Calculated properties

B6N5Sb (R32) was studied in r2SCAN (remark: doubtful: it includes the strain energy of another functional's geometry), where its ΔEf equals -0.4 eV atom⁻¹. SrLaZnNbO6 (F-43m) was studied in PBE, where its lowest q = 0 optical phonon frequency ν_opt (minus sign if imaginary) equals -226.7 cm-1. Within SevenNet-0 (machine-learned potential), tantalum niobium phosphide (TaNbP2) (Imm2) (biaxial ε∥ = -1.2%, (010) plane) (remark: without LO-TO splitting) is found to have a highest-frequency Γ mode without LO–TO splitting of 324 cm-1. Within PBEsol, strontium manganese iron oxide (Sr2MnFeO6) (P4/mmm) is found to have a ρ_calc of 5.791 g/cm^3, a mean NN distance of 2.053 Å, an a-axis length of 5.381 Å, a lattice parameter c of 3.783 Å and an average nearest-neighbor distance at the 12-coordinate Sr site of 2.685 Å. Within r2SCAN, As (C2/m) is found to have an electronic density of states near the Fermi level (within about 0.4 eV) of 0.346 states/eV per atom. Within PBE, GeSi2N4 (Cc) (ε_[100] = -0.8%, uniaxial) is found to have an a-axis length of 6.525 Å, a b-axis length of 9.419 Å, a lattice parameter c of 5.716 Å, a ρ_calc of 4.249 g/cm^3, a mean NN distance of 1.760 Å and a shortest center-to-vertex distance in the Si coordination polyhedron of 1.726 Å. A sheet of Bi2PCl2I was studied in r2SCAN, where its EA equals 3.7 eV. LaB12Pb (P4/mmm) (biaxial ε∥ = +1%, (001) plane) was studied in PBE, where its electronic density of states near the Fermi level (within about 0.4 eV) equals 0.084 states/eV per atom. Experiment gives ZrSiO4 (body-centred tetragonal, I41/amd) a band gap of 6.5 eV (approximate). Within PBE, zirconium orthosilicate (ZrSiO4) (P21) is found to have a calculated electronic band gap of 4.4 eV. Within PBEsol, Sn2CdSeTe2 (P3m1) (lattice fixed to that of Sn2GeSeTe2) (remark: doubtful) is found to have an electronic density of states near the Fermi level (within about 0.2 eV) of 0.104 states/eV per atom. In experiments on unstrained Ag0.25Zn0.75 (alloy, P63/mmc), the band gap is 0 eV (a metal, no gap). AgZn3 (P-6m2) (+2.4% biaxial strain in the (0001) plane) was studied in PBE+D4, where its calculated electronic band gap equals 0.0 eV. Measurements on NaSi2 (tetragonal) find a density of 1.32 g/cm³. Within PBEsol, sodium silicide (NaSi2) (P4132) is found to have a ρ_calc of 2.038 g/cm^3, a mean NN distance of 2.613 Å, an a-axis length of 6.366 Å and an average nearest-neighbor distance at the 8-coordinate Na site of 3.215 Å. TiPtNi2Si4 (Pm) was studied in PBE (remark: doubtful: it includes the strain energy of another functional's geometry), where its ΔEf equals -0.4 eV atom⁻¹. copper cadmium tin oxide (CuCdSn2O4) (Amm2) was studied in r2SCAN, where its largest single-site spin moment (m_max) equals 0.586 μB. AgBi2 (P6/mmm) was studied in PBE, where its volume equals 29 Å^3/atom. Within PET-MAD-S 1.6 (machine-learned potential), magnesium zinc selenide (MgZnSe2) (R-3m) is found to have a modulus of rigidity (Hill average) of 31.67 GPa, a Hill Young's modulus EH of 82.77 GPa, an elastic tensor component C11 of 121.0 GPa, an elastic tensor component C12 of 51.83 GPa, an elastic tensor component C13 of 41.70 GPa and an elastic tensor component C33 of 130.0 GPa.